First-principles data

BiRb [P2$_1$/c, No. 14] was studied in r2SCAN+rVV10, where its first-neighbor distance r(Bi–Bi) equals 3.02 Å and its minimum Rb–Bi interatomic distance equals 3.70 Å.